Simulation summary

- the reaction CH2CH* + O* → C2H2* + OH* on Co(0001): harmonic transition-state theory on RPBE//rev-vdW-DF2 lg(k_f/s⁻¹) at 200 °C, site-normalised, unit coverages 4.1, lg(k_f/s⁻¹) at 300 °C, site-normalised, unit coverages 5.7, lg(k_f/s⁻¹) at 400 °C, site-normalised, unit coverages 6.8, log10 of the backward rate constant in site⁻¹ s⁻¹ at 300 °C and unit coverages 2.1
- ALD surface step TiHI3* + H* → TiI3* + H2* on the Al-terminated γ-TiAl(110) slab: r2SCAN+rVV10//rev-vdW-DF2 (remark: this method puts whole depositions too far uphill; the slab's lower magnetic state isn't used) ΔE of reaction with adsorbates at infinite separation 1.15 eV
- Co at the Σ13 (510) symmetric tilt grain boundary about [001] in fcc Cu, one solute atom per 0.98 nm²: RPBE (remark: the same calculation in r2SCAN missed its lab check) solute binding energy at the most stable site relative to a substitutional site in bulk Cu, negative if bound 0.08 eV
- the reaction CH* + O* → OH* + C* on Pt(111): r2SCAN+rVV10//rev-vdW-DF2 (remark: the same calculation in rev-vdW-DF2 missed its lab check) E_a relative to separately adsorbed reactants 2.14 eV